Calculated properties

| Crystal | Symmetry | Theory | r²SCAN bandgap Eg with SOC [eV] |
|---|---|---|---|
| NaCdAs | Pnma | r²SCAN with spin-orbit coupling | 0.05 |